DFT results

At the DFT-r2SCAN level, the Frank partial of vacancy type in BP (F-43m) (Burgers vector 1/3⟨111⟩, line along ⟨110⟩, fault plane (111), lowest core structure found, dipole array with cores 13 Å apart) (remark: not checked against measurements) shows a smallest bond angle (at the P core) of 56 degrees, a largest bond angle (at the P core) of 142 degrees, a lowest change in an atom's Voronoi volume from the bulk (at the P core) of -9.7 % and a highest change in an atom's Voronoi volume from the bulk (at the P core) of 29.1 %.

At the DFT-r2SCAN level, the 60° perfect dislocation in InAs (F-43m, cubic) (Burgers vector 1/2⟨110⟩, line along ⟨110⟩, glide plane (111), core structure: glide set, with a 5/7 ring and a single period, dipole array with cores 21 Å apart) (remark: not checked against measurements; the cell has little or no gap, so it may not be converged) shows a smallest bond angle (at the As core) of 82 degrees and a largest bond angle (at the As core) of 136 degrees.

At the DFT-r2SCAN level, the vacancy-type Frank partial dislocation in BN (F-43m, cubic) (Burgers vector b = 1/3⟨111⟩, dislocation line ∥ ⟨110⟩, stacking fault plane (111), most stable core found, periodic dipole array, core–core distance 12 Å) (remark: not checked against measurements; the cell has little or no gap, so it may not be converged) shows a smallest bond angle (at the B core) of 89 degrees and a largest bond angle (at the B core) of 142 degrees.

At the DFT-r2SCAN level, the 90° Lomer dislocation in ZnSe (F-43m, cubic) (slip vector 1/2⟨110⟩ on (001), dislocation line ∥ ⟨110⟩, minimum-energy core of those found, 19 Å between the two cores of the dipole) (remark: not checked against measurements; the crystal between the cell's cores is strongly sheared) shows a smallest bond angle (at the Zn core) of 82 degrees, a largest bond angle (at the Zn core) of 140 degrees, a lowest change in an atom's Voronoi volume from the bulk (at the Zn core) of -7.8 % and a highest change in an atom's Voronoi volume from the bulk (at the Zn core) of 22.0 %.